Formula; Space group; System; Theory; Remark; Result
CH₃CH₂OH* → CH₃CHOH* + H* on Ru(0001) precovered with 2.9 CH₂CHCH₂/nm²; -; surface cell area 1.02 nm²; rev-vdW-DF2; not checked against measurements; reaction energy with each species adsorbed separately -0.21 eV
tetragonal (P42/nmc) HfO2 with La on 6.25% of the cation sites and Ta on 6.25% of the cation sites; -; clamped to the polar phase's (001) plane at -2% biaxial strain, in its own lowest orientation, one quasi-random Hf28La2Ta2O64 cell; GGA-PBEsol; "the same calculation in r2SCAN+rVV10 missed its lab check; the tetragonal cell is distorted, and is tetragonal only on average"; energy difference from the polar Pca2_1 film, E − E_film(Pca2_1) 19.1 meV per formula unit
monoclinic HfO2; P21/c; Nb on Hf's site next to Si on Hf's site, charge +1, atom: Nb with 7 O at 1.94 to 2.25 Å, part of the defect; PBEsol ΔSCF on r2SCAN geometries; such values missed their lab check, which had only other elements; ΔEB(Nb 3d) relative to Nb_Hf (q = +1) -0.32 eV
In-Ga-Zn oxide (amorphous, 10:1:1 metal atomic ratio); -; "O atom (bonded to 2 In and 1 Ga; 3.24 Å from the defect) at an O vacancy (charge +2; the missing O was bonded to 2 In and 1 Zn; nearest metals Zn at 1.9 Å, In at 2.2 Å, In at 2.3 Å, In at 3.2 Å and In at 3.5 Å)"; r²SCAN; "not checked against measurements; a learned potential made the glass; without the cell's charged background, about 0.2 eV higher per unit of positive charge; with the core hole its sign may differ"; "initial-state contribution to the O 1s binding energy shift from the average over O atoms in the defect-free film 0.48 eV; initial-state contribution to the O 1s binding energy shift, referenced to the same atom with no defect present 0.23 eV"
hydroxylated (111) surface of MgO bearing 13.1 bridging OH groups per nm², following replacement of 9.8 of these groups per nm² with bromine; -; 0.92 nm² surface cell; HSE06//r2SCAN+rVV10; a rebuilt layer, which a real surface needn't reach; "highest occupied energy level in the top half of the slab with respect to vacuum -7.75 eV; E_LUMO − E_vac for the upper half of the slab -3.05 eV"
NH on aluminum-terminated D0₂₃-structured ZrAl₃(110); -; -; rev-vdW-DF2; this method missed its lab check; formation energy referenced to gas-phase NH₃ and H₂ -1.07 eV
rutile titanium dioxide; P4₂/mnm, no. 136; Co on the Ti site, +2 charge state, S = 3/2, symmetry close to Cs; HSE; a lower, rearranged state exists; "total spin-up minus spin-down population of the Co atoms 0.32 electrons; total spin-up minus spin-down population of the O atoms 2.79 electrons; total spin-up minus spin-down population of the Ti atoms -0.11 electrons"
α-Al2O3; R-3c; C on Al's site next to F on O's site, charge +3, spin 1/2, about C1 symmetry, nucleus: C with 3 O at 1.29 to 1.30 Å, part of the defect, 2.85 Å from the atom with the most spin; HSE; -; "isotropic ¹³C hyperfine coupling constant -0.07 MHz; dipolar part of the ¹³C hyperfine interaction, (A∥ − A_iso)/2 0.81 MHz; integrated spin magnetization in the atom's Voronoi volume 0.001 electrons"
an O vacancy with added NH near the interface of amorphous HfO2 on amorphous SiO2; -; 0.3 Å into the amorphous HfO2 from interface 1; HISS; "one site in one model; a metastable level in HSE06; the glass itself may hold the carrier; the same calculation in HSE06 missed its lab check"; (0/-1) charge transition level above the a-HfO₂ VBM 6.10 eV
amorphous In-Ga mixed oxide with a molar In-to-Ga ratio of 2:1; -; "In atom (bonded to 6 O; 3.17 Å from the defect) at an O vacancy (charge +2; the missing O was bonded to 3 In and 1 Ga; nearest metals In at 2.3 Å, Ga at 2.4 Å, In at 2.5 Å, In at 3.2 Å and Ga at 3.5 Å)"; r²SCAN; "such values missed their lab check, which had only other elements; a learned potential made the glass"; "¹¹⁵In quadrupolar coupling constant C_Q 321 MHz; asymmetry parameter η of the electric field gradient tensor 0.71"
amorphous SiO2 with 1.4 free OH per nm²; -; "etch step (*O)2SiF2 + HF(g) + H2O(g) → (*O)SiF3 + *OH + H2O(g) (HF breaking the Si-O back bond, with H2O as the proton's relay; once the site has reacted with 1 HF), at the Si that starts bonded to F at 1.58, F at 1.58, O at 1.59 and O at 1.60 Å, whose 1.60 Å bond breaks, 1.45 nm² cell"; rev-vdW-DF2//r2SCAN+rVV10; "r2SCAN+rVV10 missed its lab check on barriers; a higher saddle may lie on the way; one patch of a glass that a learned potential made; one site of one small amorphous model; the saddle covers only a later part of the step; the saddle covers only part of the step; the saddle may be that of another motion; the surface is metastable, as it has a lower form"; reverse activation barrier with respect to the adsorbed final state 0.74 eV
amorphous In-Ga mixed oxide with a molar In-to-Ga ratio of 3:1; -; "In atom (bonded to 5 O and 1 H; to 6 O without the defect; 2.17 Å from the defect) at an O vacancy holding one H (charge +1; as H on metal; the missing O was bonded to 3 In and 1 Ga; nearest metals Ga at 1.8 Å, In at 2.2 Å, In at 2.3 Å, In at 2.8 Å and Ga at 3.4 Å)"; r²SCAN; "such values missed their lab check, which had only other elements; a learned potential made the glass"; "¹¹⁵In quadrupolar coupling constant C_Q -56 MHz; asymmetry parameter η of the electric field gradient tensor 0.81"
Ge(100)-(2×1), with one H on each dimer atom; -; "O atom (in HO3; bonded to O, and to Ge of the surface) of reacted O3 (turned into HO3 (with H from the slab, on Ge)), coverage 0.78 per nm²"; r2SCAN ΔSCF on r2SCAN+rVV10 geometries; "not checked against measurements; other products may be lower"; O 1s initial-state shift vs O bound to O in gaseous O₃ -1.98 eV
iridium; Fm3̄m, no. 225; random substitution of iridium by gallium, defect-to-lattice-site ratio 12.0:100; GGA-PBEsol; -; "r.m.s. atomic displacement √⟨u²⟩ relative to the lattice sites 0.04 Å; peak principal strain w.r.t. the perfect crystal of equal volume, any cell, error up to 2 percentage points 0.2 %"
gas-phase ligand-exchange reaction NiCl₂ + SiH₂I₂ → NiClI + SiH₂ClI; -; -; ωB97X-D3(BJ); -; "entropy change from separated reactants to the triplet-path TS at 298 K and 1 bar -161.0 J/(mol K); zero-point correction to the triplet barrier height measured from the separated reactants 2.6 kJ/mol"
vanadium nitride; Fm3̄m, no. 225; brittle cleavage parallel to the (110) crystallographic plane, both surfaces V–N terminated, initial interplanar distance 1.45 Å at the cleavage plane; r²SCAN; "in r2SCAN the structure is unstable, or nearly so, even before it's strained; r2SCAN probably overstates the clean faces' magnetism"; "unrelaxed E_sep (opening δ = 0.15 Å) 0.197 J/m^2; unrelaxed E_sep (opening δ = 0.3 Å) 0.673 J/m^2; unrelaxed E_sep (opening δ = 0.45 Å) 1.275 J/m^2; unrelaxed E_sep (opening δ = 0.49 Å) 1.442 J/m^2; unrelaxed E_sep (opening δ = 0.6 Å) 1.900 J/m^2; unrelaxed E_sep (opening δ = 0.8 Å) 2.679 J/m^2"
wurtzite GaN; P63mc; Fe on Ga's site next to interstitial N, net spin 3 μB at charge +1 and 4 μB at charge 0, in a metastable form at charge +1; DD-r2SCAN; "may be a broken-symmetry spin state; such values missed their lab check"; "lattice relaxation energy in charge state +1, starting from the relaxed structure of charge state 0 0.67 eV; S (q = +1, from the q = 0 geometry) 13; effective phonon frequency ħΩ for charge state +1 in the +1/0 configuration coordinate diagram 45 meV; lattice relaxation energy in charge state 0, starting from the relaxed structure of charge state +1 0.70 eV; S (q = 0, from the q = +1 geometry) 13; effective phonon frequency ħΩ for charge state 0 in the +1/0 configuration coordinate diagram 48 meV"
In-Ga-Zn oxide (amorphous, 2:1:2 metal atomic ratio); -; "O atom (bonded to 1 In, 1 Ga and 1 Zn; 1.80 Å from the defect) at interstitial H (charge -1; as a hydroxyl; nearest metals Zn at 2.4 Å, In at 2.5 Å, Zn at 2.6 Å, Zn at 3.0 Å and In at 3.0 Å)"; r²SCAN; "not checked against measurements; a learned potential made the glass; it may ionize in a larger cell; metals trap two of the electrons, and in HSE06 such forms are almost never as stable as charge +1; includes a lasting rearrangement of the glass; without the cell's charged background, about 0.2 eV higher per unit of positive charge; with the core hole its sign may differ"; "initial-state contribution to the O 1s binding energy shift from the average over O atoms in the defect-free film -0.03 eV; initial-state contribution to the O 1s binding energy shift, referenced to the same atom with no defect present 0.18 eV"
calcium and zirconium co-doped Al₀.₇₅Sc₀.₂₅N, hexagonal BN-like polymorph with planarity enforced, 8.33% and 8.33% of cation sites respectively; -; zero pressure, one Al₂₈Sc₁₂Zr₄Ca₄N₄₈ SQS; DFT-LDA; not checked against measurements; ΔE relative to wurtzite 36.7 meV per formula unit
heterostructure of monolayer WS₂ on polar monolayer α-In₂Se₃; -; √7×√7 on 2×2, rotated 19°, polar layer strained to match, dipole switched from pointing away from WS₂ to pointing toward it; HSE06 on r2SCAN+rVV10 geometries; not checked against measurements; "shift in CB offset, WS₂ edge minus polar-layer edge -1.207 eV; atom-averaged electrostatic potential shift, WS₂ minus polar layer 1.199 V"
[VO(C₅H₇O₂)(H₂O)₃]+ in water; -; "octahedral, doublet, ligand bound by 2 carbonyl O; ligand, in any protonation state: acetylacetonate"; ωB97M-V/SMD//B3LYP-D4 with 12 explicit outer waters; -; summed IAO partial charge of the outer waters 0.35 e
initially bare rutile GeO2(110), after replacing 1.9 O per nm² by 2 Cl each; -; 1.07 nm² cell; r2SCAN+rVV10; "from a provisional projection; sensitive to the slab's thickness"; "⟨ICOHP⟩ of intact Ge–O back bonds, before modification, surface Ge sites taking up 1 added Cl -5.55 eV; final-state average ICOHP of the unbroken back bonds to O of surface Ge atoms having 1 added Cl neighbors -5.51 eV"
wurtzite AlN with Mg on 8.33% of the cation sites and Zr on 8.33% of the cation sites; -; (0001) film at -2% biaxial strain, one quasi-random Al40Mg4Zr4N48 cell, uniform polarization reversal through the layered hexagonal structure; GGA-PBEsol; not checked against measurements; "ferroelectric switching barrier 436.2 meV per formula unit; reaction energy of polarization switching, E_final − E_initial, without dopant rearrangement 5.9 meV per formula unit; spontaneous polarisation along c, taken as half the switched charge 133.9 μC cm⁻²"
amorphous Ga-Zn mixed oxide with a molar Ga-to-Zn ratio of 1:5; -; "O atom (bonded to 1 Ga and 2 Zn; 3.27 Å from the defect) at interstitial H (charge +1; as a hydroxyl; nearest metals Zn at 2.4 Å, Zn at 2.5 Å, Zn at 2.5 Å, Zn at 2.6 Å and Zn at 2.8 Å)"; r²SCAN; "not checked against measurements; a learned potential made the glass; includes a lasting rearrangement of the glass; without the cell's charged background, about 0.2 eV higher per unit of positive charge; with the core hole its sign may differ"; "initial-state contribution to the O 1s binding energy shift from the average over O atoms in the defect-free film -0.49 eV; initial-state contribution to the O 1s binding energy shift, referenced to the same atom with no defect present -0.14 eV"
Cl_O in amorphous Ga-Zn oxide (Ga:Zn = 1:2); -; averaged over sites, EF = CBM, ½Cl₂ and ½O₂ references; r²SCAN; "a learned potential made the glass; not checked against measurements; some of its traps are shallow in r2SCAN, and may ionise in a larger cell"; defect formation energy, q = -1 2.70 eV
Al(C₂H₅)₃ on Al/Rh-terminated RhAl(110) in the presence of preadsorbed chlorine (5.9 × 10¹⁴ atoms/cm²); -; surface cell area 1.01 nm²; optB88-vdW//rev-vdW-DF2; "the same calculation in rev-vdW-DF2 missed its lab check on clean surfaces; the layer rearranges into a higher form than its reference, and a lower one may exist; it may split as it lands"; adsorption energy E_ads (negative = bound) -1.20 eV
In-Ga-Zn oxide (amorphous, 1:1:2 metal atomic ratio); -; "O atom (bonded to 1 Ga and 2 Zn; 2.35 Å from the defect) at an O vacancy holding two H (charge +2; as one H on metal and a hydroxyl; the missing O was bonded to 1 Ga and 2 Zn; nearest metals Ga at 1.9 Å, Zn at 2.0 Å, Zn at 2.5 Å, Ga at 3.3 Å and Zn at 3.4 Å)"; r²SCAN; "not checked against measurements; a learned potential made the glass; without the cell's charged background, about 0.2 eV higher per unit of positive charge; with the core hole its sign may differ"; "initial-state contribution to the O 1s binding energy shift from the average over O atoms in the defect-free film 0.49 eV; initial-state contribution to the O 1s binding energy shift, referenced to the same atom with no defect present 0.70 eV"
PdLuGe; Imm2, no. 44; at the r2SCAN equilibrium geometry, lattice constants ordered a < c < b; r2SCAN + SOC + Boltzmann transport with a constant relaxation time; "the same calculation in r2SCAN missed its lab check on Hall coefficients for a constant mean free path; so anisotropic that a polycrystal's value can lie far from the mean"; "initial slope dρ_H/dB of the ordinary Hall resistivity for B ∥ a at 295 K (negative if electron-like) 4.79 ×10⁻¹⁰ m³/C; normal Hall coefficient at 295 K (low field along b, negative for n-type conduction) 13.7 ×10⁻¹⁰ m³/C; initial slope dρ_H/dB of the ordinary Hall resistivity at 295 K for B ∥ c (negative if electron-like) 8.15 ×10⁻¹⁰ m³/C; direction-averaged ordinary low-field Hall coefficient RH at 295 K (negative for electrons) 8.87 ×10⁻¹⁰ m³/C"
amorphous Ta2O5 with 4.7 OH per nm²; -; etch step *Ta + *OH + HF(g) + HF(g) → *Ta-F + HF(g) + H2O(g) (HF turning OH into H2O, with a second HF as the proton's relay), at a site with one Ta that starts bonded to O at 1.88, O at 1.89, O at 1.90, O at 1.91 and O at 2.05 Å, 1.27 nm² cell; RPBE//r2SCAN+rVV10; "not checked against measurements; one patch of a glass that a learned potential made; the surface is metastable, as it has a lower form"; "coadsorption energy E_coads of both reactant molecules (negative = bound) -0.88 eV; reaction energy from separated reactants to separated products -0.49 eV; energy of reaction for the most favourable site examined, with reactants and products at infinite separation -0.65 eV; reaction energy from separated reactants to adsorbed products -1.12 eV; ΔE_des for removal of both gas-phase products 0.63 eV"
initially bare rutile SnO2(110), after replacing 2.3 O per nm² by S; -; 1.29 nm² cell; r2SCAN+rVV10; "from a provisional projection; sensitive to the slab's thickness"; "⟨ICOHP⟩ of intact Sn–O back bonds, before modification, surface Sn sites taking up 1 added S -4.31 eV; final-state average ICOHP of the unbroken back bonds to O of surface Sn atoms having 1 added S neighbors -4.30 eV"
clean Ni(111); -; ordered monolayer of the carboxylic acid C12H24O3 (R-COOH → RCOO* + ½ H2, R = 11-hydroxyundecyl), grafting density 5.5 molecules/nm², 2 per simulation cell; rev-vdW-DF2; "this kind of calculation missed its lab check; such tilts were far too large"; tail tilt ⟨θ⟩ from the surface normal 24 degrees
wurtzite AlN; P63mc; Pt on Al's site, charge +2, spin 1/2, about Cs symmetry, nucleus: Al with 4 N at 1.86 to 1.90 Å, 3.23 Å from the atom with the most spin, mean of 2 alike; PBEsol on HSE06 geometries; the isotropic part lacks core polarization; "²⁷Al isotropic hyperfine coupling constant 7.34 MHz; ²⁷Al anisotropic hyperfine constant b (A∥ = a + 2b) 1.89 MHz"